Calculations on the aqueous cleavage of the Mo-O bond of MoO2(OH)-OMoO2OH (a cluster model of MoO3) by HF2⁻ (3 further explicit waters, etchant at 1 mol/L, a path on which the metal first binds the new group) with LC-ωPBE-D3(BJ)/SMD//B3LYP-D4 (remark: this method missed its lab check; in ωB97M-V/SMD it lies below a neighboring minimum, so is no barrier from that side; includes the metal's uptake of water; the metal may hold too few waters; forms with a further bridge, which can be much lower, were left out) yield a Gibbs energy of the third transition state relative to the separated reactants (Mo-O breaks, 25 °C) of -6.2 kJ/mol.
With HSE06, we obtain for an O dopant on a P site (OP) in zinc-blende InP [F-43m] (most favourable atomic arrangement for each defect charge) an isotropic principal value of the elastic dipole (positive if it expands the crystal) (charge +1, Fermi level at the valence band top) of -8.5 eV.
Calculations on decohesion between adjacent (010) planes in HfO<sub>2</sub> [P2<sub>1</sub>/c] (monoclinic baddeleyite phase, a < b < c, β = 100°, cleaved between atomic layers 0.08 Å apart, both surfaces O-terminated) with PBEsol on rescaled r2SCAN geometries (remark: not checked against measurements) yield a rigid work of separation (both faces together, unrelaxed) of 5.97 J/m² and a peak traction (in rigid separation, estimated at r2SCAN's peak opening) of 45.0 GPa.
Calculations on InP (F-43m) at a substitutional Bi doping level of 3.1×10²⁰ cm⁻³ (P-site dopant fraction x = 1.56%) (regular array of uncharged dopant atoms, r2SCAN+rVV10-optimized cell of the undoped host, spin-orbit effects omitted) with TASK on r2SCAN geometries (remark: not checked against measurements) yield a shift on doping of the lowest level into which the valence band edge splits of -0.309 eV, a spectral weight of the lowest level into which the valence band edge splits of 14 %, a shift on doping of the second-lowest level into which the valence band edge splits of 0.090 eV and a spectral weight of the second-lowest level into which the valence band edge splits of 84 %.
Calculations on subsurface nitrogen occupying an interstitial position in Ru(0001) (N coverage 10.5 atoms/nm² (6 per cell), most weakly bound atom at its most stable subsurface site within 2.15 Å of the surface, the rest staying adsorbed) with RPBE on rescaled rev-vdW-DF2 geometries (remark: the same calculation in rev-vdW-DF2 missed its lab check on pure metals; reference state: metastable, as a structure with two adatoms bonded lies lower) yield an energy relative to N on the surface of 0.56 eV.
With ωB97M-V//ωB97X-D3(BJ), we obtain for gaseous RuMe2 (name: dimethylruthenium) a Ru 4d share of the orbital emptied by vertical ionization of 94 %, a H 1s share of the orbital emptied by vertical ionization of 5 % and a root-mean-square radius of the orbital emptied by vertical ionization of 1.2 Å.
Calculations on gaseous MoO2(OMe)⁻ (singlet, anion of: methoxodioxomolybdenum) with PBE0-D3(BJ)//ωB97X-D3(BJ) yield an electronic energy of the triplet relative to the singlet of 0.11 eV.
Calculations on an In atom (bonded to 6 O at 2.12 to 2.61 Å) in amorphous In-Ga-Zn oxide (In:Ga:Zn = 2:2:1) (defect-free, quenched sample 1) with r2SCAN (remark: such values missed their lab check, which had only other elements; a learned potential made the glass) yield a quadrupole coupling C_Q of ¹¹⁵In of 317 MHz and a field-gradient asymmetry η of 0.34.